Simulation summary

PET-MAD-S 1.6 (machine-learned potential) run on Y2PtSi3 (space group P6/mmm), Hf substituting for Y (next to 12 Si), 1 in 8 finished: substitution energy = 1.39 eV
r²SCAN+D3(BJ) run on ZrNbSe2Te2 (space group P2/m, no. 10), Cl at the Te position, 1 in 8 finished: substitution energy = -1.55 eV
hybrid DFT (HSE06) run on L12 TaRh3, Ag at the Ta position, 1 in 8 finished: substitution energy = 4.18 eV
DFT-PBEsol run on Mg2ZnO3 (space group P-3m1, no. 164), Ag at the Zn position, 1 in 4 finished: substitution energy = 3.66 eV
DFT (r2SCAN) run on GaS (space group R-3m, no. 166), Ni at the S position, 1 in 14 (remark: doubtful: it includes the strain energy of another functional's geometry) finished: substitution energy = 3.48 eV
DFT (r2SCAN) run on PdAu2Cu4Sn5 (space group P3m1, no. 156), Li at the Cu position (site 1 of 4), 1 in 12 (remark: doubtful) finished: substitution energy = -0.39 eV
DFT-PBEsol run on CrIrGa2 (space group Fm-3m, no. 225), Co at the Ir position, 1 in 8 finished: substitution energy = 0.59 eV
MS-PBEl run on Ta2WSe4Te2 (space group P3m1), P substituting for Te (site 1 of 2), 1 in 8 (remark: doubtful: it includes the strain energy of another functional's geometry) finished: substitution energy = 0.53 eV
hybrid DFT (HSE06) run on Sc2CrC2 (space group C2/m, no. 12), vanadium at the Cr position, 1 in 6 (remark: doubtful: it includes the strain energy of another functional's geometry) finished: substitution energy = -1.46 eV
DFT-PBEsol run on Y3Cu2Ga9 (space group C2/m, no. 12), Ge at the Ga position (6-fold site), 1 in 18 finished: substitution energy = 0.25 eV
MACE-MPA-0 (machine-learned potential) run on Hf3S5Te (space group P3m1, no. 156), Sb at the Te position, 1 in 4 (remark: doubtful: it includes the strain energy of another functional's geometry) finished: substitution energy = 1.23 eV
PET-MAD-S 1.6 (machine-learned potential) run on stannite Cu2CdGeSe4, Al at the Ge position, 1 in 4 finished: substitution energy = -1.78 eV
SevenNet-l3i5 (machine-learned potential) run on Mg2Sc2Au3Zn (space group P-4m2), In substituting for Mg, 1 in 8 finished: substitution energy = 0.26 eV
DFT (r2SCAN) run on ZrTi2MoN2 (space group P2/m), O substituting for N (next to 4 Ti and 2 Zr), 1 in 8 finished: substitution energy = -1.59 eV
PET-OMat-S (machine-learned potential) run on B1 YN, La at the Y position, 1 in 27 finished: substitution energy = 1.26 eV
r²SCAN+D3(BJ) run on As3Se2 (space group R-3m, no. 166), P at the As position (3-fold site), 1 in 21 finished: substitution energy = 0.18 eV
DFT-PBEsol run on La2FePdO6 (space group R-3), Pt substituting for Pd, 1 in 4 (remark: not the ground state) finished: substitution energy = 0.18 eV
PET-OMat-S (machine-learned potential) run on Pt2AgSe4 (space group I4_1/amd, no. 141), Ir at the Pt position, 1 in 8 finished: substitution energy = -0.32 eV
DFT-PBEsol run on Rh7Co (space group Fm-3m, no. 225), Fe at the Co position, 1 in 4 (remark: not the ground state) finished: substitution energy = -0.33 eV
DFT-PBEsol run on Sc4Ru7Ge6 (space group Im-3m, no. 229), Ir at the Ru position (6-fold site), 1 in 14 finished: substitution energy = -0.60 eV
DFT (r2SCAN) run on PtIn2 (space group Fm-3m, no. 225), Hg at the In position, 1 in 16 finished: substitution energy = 0.82 eV
optB88-vdW run on BaGa2O4 (space group Cc, no. 9), Sn at the Ga position (site 1 of 2), 1 in 8 (remark: doubtful: it includes the strain energy of another functional's geometry) finished: substitution energy = 1.96 eV
hybrid DFT (HSE06) run on Cd7HgSe7Te (space group P3m1, no. 156), Li at the Cd position (site 1 of 7), 1 in 21 (remark: doubtful: it includes the strain energy of another functional's geometry) finished: substitution energy = 0.38 eV
DFT-PBEsol run on lautite (CuAsS), N at the S position, 1 in 8 finished: substitution energy = 1.73 eV